Calculated properties

With HSE03, we obtain for TaNbSe (P4mm, #99) (P4mm chemical order, 27% hetero-pairs) an average DOS within approximately ±0.4 eV of the Fermi level of 0.504 states/eV per atom. Calculations on NpSi2 (C2/c) (+4.5% biaxial strain in the (001) plane) with SCAN+rVV10 yield an average DOS within approximately ±0.4 eV of the Fermi level of 1.902 states/eV per atom and a maximum site-projected spin moment of 4.000 μ_B. With PBEsol, we obtain for NpSi (P2$_{1}$/m, #11) (under biaxial strain of +4.5% in the (100) plane, other dimensions fixed) an average DOS within approximately ±0.4 eV of the Fermi level of 2.413 states/eV per atom, a maximum site-projected spin moment of 3.407 μ_B, a strain energy of 51.20 meV atom⁻¹ and an average in-plane stress (σ$_{xx}$ + σ$_{yy}$)/2 (tensile > 0) of 8.268 GPa. Calculations on Ca$_{3}$W$_{2}$O$_{7}$ (I4/mmm, #139) with r2SCAN yield an average DOS within approximately ±0.4 eV of the Fermi level of 0.345 states/eV per atom. With PBEsol, we obtain for HfZr$_{2}$PdNi$_{3}$Sb$_{4}$ (Pm, #6) (-1.6% equibiaxial strain in (001)) an average DOS within approximately ±0.4 eV of the Fermi level of 0.495 states/eV per atom, a strain energy of 5.337 meV atom⁻¹ and an average in-plane stress (σ$_{xx}$ + σ$_{yy}$)/2 (tensile > 0) of -2.832 GPa. Calculations on Ni5Cu3In4 (P3m1) (at 4 GPa) with LDA yield an average DOS within approximately ±0.4 eV of the Fermi level of 0.549 states/eV per atom. With vdW-DF-cx, we obtain for Sr3Ag2Zn2P4 (P-3m1) (+2.4% biaxial strain in the (10-10) plane, other dimensions held) an average DOS within approximately ±0.4 eV of the Fermi level of 0.081 states/eV per atom. Calculations on La$_{6}$Sn$_{3}$S$_{2}$ (I4/mmm, #139) with PBEsol yield an average DOS within approximately ±0.4 eV of the Fermi level of 0.692 states/eV per atom. With PBEsol, we obtain for Hf$_{8}$NiCo$_{3}$ (P4/mmm, #123) (+0.75% equibiaxial strain in (001)) an average DOS within approximately ±0.4 eV of the Fermi level of 1.026 states/eV per atom, a spin polarisation near the Fermi level of -8.88 %, a maximum site-projected spin moment of 0.549 μ_B, a strain energy of 1.275 meV atom⁻¹ and an average in-plane stress (σ$_{xx}$ + σ$_{yy}$)/2 (tensile > 0) of 1.647 GPa. With HSE06, we obtain for TiSn$_{3}$S$_{7}$Te (P3m1, #156) (+2.4% uniaxial strain parallel to [11-20]) (remark: doubtful: the average over energy may be far from the value at the Fermi level itself, and can even change the other way) an average DOS within approximately ±0.4 eV of the Fermi level of 0.169 states/eV per atom. Calculations on YFeIn5 (P4/mmm) with AM05 yield an average DOS within approximately ±0.4 eV of the Fermi level of 0.481 states/eV per atom and a maximum site-projected spin moment of 1.744 μ_B. Calculations on BaCaSi4 (P6/mmm) with LDA yield an average DOS within approximately ±0.4 eV of the Fermi level of 0.496 states/eV per atom.